Calculations on ScBiSe2Te (R3m) with optB88-vdW yield a calculated band gap Eg of 0.54 eV.